DFT results

MgO(100) surface without adsorbates, recoil ejection of Mg from the surface, PKA: Mg, 5 Mg-O bonds to the surface, depth 0.04 Å below the highest atom, polar angle 25° from the outward normal, random unblocked azimuth, 1.41 nm² cell, 0 K by r2SCAN meta-GGA → pre-kick mean Mg-O bond length to the surface 2.10 Å, initial Bader charge of the Mg recoil atom 1.67 e, mean Bader charge ⟨q_O⟩ of its bonding partners before the recoil -1.67 e